Simulation summary

When a surface Ti atom (bonded to 5 N, and to O of the adsorbate; 0.1 Å above the adsorbate-free surface's top heavy atom; one of 2 alike) beside the adsorbed product of the step MoO2Cl* → MoO2* + Cl* (earlier: MoO2Cl2 dissociates at its bond to Cl) on TiN(100) (clean surface) (coverage 0.86 per nm²) is calculated with PBEsol ΔSCF on r²SCAN+rVV10 geometries (remark: its lab check passed, but had no case like this; the product may have lower forms), the core-level Ti 2p3/2 binding-energy shift (relative to the substrate's own line) is 0.38 eV.
When a surface Ti atom (bonded to H and 8 Si, and to C and Al of the adsorbate; 0.1 Å above the adsorbate-free surface's top heavy atom) beside intact adsorbed AlEt3 on bare C54-TiSi2(001) (coverage 0.64 per nm²) is calculated with PBEsol ΔSCF on r²SCAN+rVV10 geometries (remark: its lab check passed, but had no case like this; the thin slab distorts; the surface is metastable, as it has a lower form), the core-level Ti 2p3/2 binding-energy shift (relative to the substrate's own line) is 0.66 eV.